Formula, Space group, System, Theory, Remark, Density of states within about 0.2 eV of the Fermi energy [states/eV per atom], Spin polarisation in the vicinity of the Fermi level [%], Largest local spin magnetic moment μ_spin [Bohr magnetons]
PtNiO2, "R-3m, rhombohedral", "(11-20) surface plane, 5.7 Å film", r2SCAN, not the ground state, 0.314, 68.55, 1.321